First-principles data

At the r²SCAN molecular dynamics level, the recoil ejection of F from the surface of initially bare MgO(100), then modified (O replaced by 2 F: 5.7 per nm²) (kick along the outward normal to the F atom, which has 3 F-Mg bonds to the surface and is outermost, 1.41 nm² cell at 0 K, one trajectory after a recoil of 10.26 eV) (remark: the fragment may still share charge with the slab where its flight was stopped) shows an E$_{⊥}$(F) at t = 42.89 fs of 3.58 eV and an E$_{⊥}$(F) at t = 51.71 fs of 2.94 eV. According to B3LYP-D4/C-PCM, the second reaction intermediate (IM2) in the aqueous-phase Si–O scission of the SiO$_{2}$ model cluster Si(OH)$_{3}$-OSi(OH)$_{3}$ by HF (2 further explicit waters, etchant at 1 mol/L, associative path; at this point: adduct) has an interatomic distance r(Si-O) for the bond to the departing group of 1.984 Å, a new Si–F bond length of 1.675 Å and a new bond–leaving group bond angle of 179 deg. According to r²SCAN+rVV10, O-adsorbed Ag(111) (θ = 27.8 O/nm², initially adsorbate-free surface) (0.86 nm² cell) (remark: a rebuilt layer, which a real surface needn't reach; from a provisional projection; the slab may be too thin) has a mean ICOHP of the intact Ag–Ag back bonds before modification, for surface Ag bonded to 2 O of the added atoms of -0.60 eV and a bond-averaged ICOHP for intact back bonds from surface Ag with 2 added O to neighboring Ag, after modification of -0.36 eV. According to harmonic transition-state theory on r²SCAN+rVV10//rev-vdW-DF2, the surface reaction N$_{2}$H$_{4}$(ads) → 2 NH$_{2}$(ads) on Mo(110) with PF$_{3}$ preadsorbed at a coverage of 3.6 nm⁻² (1.12 nm² cell) (remark: the same calculation in rev-vdW-DF2 missed its lab check on clean surfaces' barriers) has a lg(k$_{fwd}$/s⁻¹) at 200 °C of 7.9, a lg(k$_{fwd}$/s⁻¹) at 300 °C of 8.9, a lg(k$_{fwd}$/s⁻¹) at 400 °C of 9.6 and a log10 of the reverse rate coefficient in s⁻¹ per surface site at 300 °C, for unit coverages of the reacting species of -11.9. According to r²SCAN+rVV10, the etch step CCl4(g) → CCl3 (on 2 Ti) + Cl (on 1 Ti), where the CCl3 is held only through its Cl, with no bond from its C to the surface (CCl4 breaking its C-Cl bond) on TiO$_{2}$ termination of the clean tetragonal SrTiO$_{3}$(001) surface (1.21 nm² cell) has a ZPVE correction to the adsorption energy before reaction of 0.02 eV and a ZPE correction to the reaction energy (separated reactants → product) of -0.03 eV. According to RPBE//r²SCAN+rVV10, the reaction PH3(g) + Cl* → PH2* + HCl(g) (exchange with a surface group; the molecule's H atom bonds to the surface group's Cl atom, and the rest of the molecule stays on the surface) at a surface Ga atom on otherwise clean GaAs(111)A 2×2 surface (a neighbouring As bears H, 1.66 nm² cell) (remark: not checked against measurements; the saddle may be that of another motion) has an activation energy from the adsorbed state of 1.45 eV, an energy of the transition state above the separated reactants of 1.29 eV, a reverse barrier height with respect to the products in their adsorbed state of 0.09 eV and a max(E$_{j}$ − E$_{i}$) over all states i and later states j of the reaction path, including the desorbed state of 1.45 eV. At the hybrid DFT (HSE06) level, a vanadium atom occupying a Si lattice site in zinc-blende SiC (3C polytype, charge 0, spin 1/2, about D2d symmetry, nucleus: C with 4 Si at 1.88 to 1.89 Å, 4.75 Å from the atom with the most spin, mean of 4 alike) shows a principal ¹³C hyperfine coupling constant of smallest magnitude of -0.78 MHz, an intermediate-magnitude principal value of the ¹³C hyperfine tensor of -0.85 MHz, a largest-magnitude principal value of the ¹³C hyperfine tensor of -1.09 MHz and a core-polarization correction to the ¹³C Fermi-contact hyperfine coupling of 0.30 MHz. According to PBEsol on r²SCAN geometries, In on Ru's site in amorphous Ru80P20 (mean over sites) (remark: not checked against measurements; a learned potential made the glass; some hops end in hardly any well; only 2 sites gave a value; sites were chosen for an easy hop of the host's atom) has a vacancy-mediated migration barrier into an adjacent Ru vacancy of 0.54 eV. At the HSE06 ΔSCF level, a Si atom (bonded to 3 N at 1.71 to 1.77 Å and 1 Se at 2.29 Å; bonded to the added Se; 2.1 Å into the amorphous Si3N4 from the interface at the metal face (0001) of Al0.25Ga0.75N) at an N dangling bond (backed by two Si and one Al) with Se in place of the N (charge +1; spin moment 1 μB; 1.4 Å into the amorphous Si3N4 from the interface at the metal face (0001) of Al0.25Ga0.75N) in a stack of Si$_{3}$N$_{4}$/Al$_{0.25}$Ga$_{0.75}$N system (polar Al$_{0.25}$Ga$_{0.75}$N orientations) (remark: atoms' shifts narrowly missed their lab check; one small model of the interface; the mean of any spin-split line; its carriers may lie in a trap of the stack's own; the frozen core made Si's shifts 12% too large in test molecules) shows a silicon 2p binding energy minus its average over the interior of the amorphous Si$_{3}$N$_{4}$ lacking the defect of 0.13 eV. At the RPBE on r²SCAN+rVV10 geometries level, an MFM capacitor at V = 0 (film: Pca21 Hf$_{0.5}$Zr$_{0.5}$O$_{2}$ (111), both electrodes: Ru (0001)) (6 cation planes thick, ordered alloy, hcp Ru strained to fit the film, abrupt single-domain model, polarization counted from cubic fluorite, with In in place of all the outermost cations and 1/2 O removed for each outermost cation at its top interface) (remark: not checked against measurements; such voltages were far off in lab checks, mostly with the wrong sign) shows a built-in bias V$_{bi}$ (TE minus BE electron barrier, D = 0) of 0.76 V. According to RPBE//rev-vdW-DF2, the reaction ScI3* → ScI2* + I* on Al/Sc-terminated Al3Sc(111) precovered with 8.6 CH3 per nm² (1.16 nm² cell) has a forward activation barrier from the adsorbed reactant of 2.25 eV and a transition-state energy relative to the gas-phase reactant of 1.77 eV. According to transition-state theory on PBEsol with r²SCAN+rVV10's prefactor, a single Au adatom on bare rutile TiO2(110) (remark: the same calculation in r2SCAN+rVV10 missed its lab check on barriers; depends on the slab's thickness) has a rate constant k$_{hop}$(25 °C) per path, easiest direction of 4.9e+08 s⁻¹, a rate constant k$_{hop}$(100 °C) per path, easiest direction of 2.6e+09 s⁻¹, a rate constant k$_{hop}$(250 °C) per path, easiest direction of 1.7e+10 s⁻¹ and a rate constant k$_{hop}$(400 °C) per path, easiest direction of 5e+10 s⁻¹.